Simulation summary

Task: estimate the HSE06 result for Ta replacing Si (Ta_Si) in 4H-SiC [P63mc] (4H polytype, charge -1, spin 1, on the quasi-cubic site of Si, about C3v symmetry, nucleus: Si with 4 C at 1.83 to 1.90 Å, 3.14 Å from the atom with the most spin, mean of 6 alike) (remark: the isotropic part lacks core polarization).
Answer: ²⁹Si isotropic hyperfine coupling constant -26.3 MHz and A_dip(²⁹Si) (A∥ = A_iso + 2A_dip) -1.16 MHz

Q: What does PBEsol on HSE06 geometries give for a S–F defect pair (S_Si–F_i) in Si (charge 0, spin 1/2, about Cs symmetry, nucleus: Si with 4 Si at 2.36 to 2.37 Å, 5.88 Å from the atom with the most spin, mean of 2 alike) (remark: probably depends on the cell's size; sensitive to the k-mesh; the isotropic part lacks core polarization)?
A: The ²⁹Si isotropic hyperfine coupling constant is -21.4 MHz and the A_dip(²⁹Si) (A∥ = A_iso + 2A_dip) is -0.25 MHz.